DFT results

Crystal; Space group; Case; Theory; Remark; ΔH_f [eV/atom]; experiment
Ni₃GeTe₂; -; nanosheet; PET-OMat-S (machine-learned potential); doubtful: it includes the strain energy of another functional's geometry; -0.26; -
Pt₂AuIn; I4/mmm; -; GGA-PBEsol; -; -0.30; -
Ni₃Sb; Pm3̄m; -; RPA@r²SCAN; -; -0.14; Ni3Sb (δ, Pmmn): formation enthalpy = -75.3 kJ/mol
YPtSiGe; Amm2; 1 + 1 superlattice; r²SCAN; -; -0.96; -
ordered Cr₂Al₀.₅Ga₀.₅; P4/mmm; 1 + 1 superlattice; rSCAN; doubtful: it includes the strain energy of another functional's geometry; 0.21; -
MnCu₄ZnAl₂; P4/mmm; -; MS0; doubtful: it includes the strain energy of another functional's geometry; -0.22; -
HfTaO₄; P2/m; -; LDA; doubtful: it includes the strain energy of another functional's geometry; -3.15; -
MoRuSi; P-6m2; -; PET-OMat-S (machine-learned potential); -; -0.33; -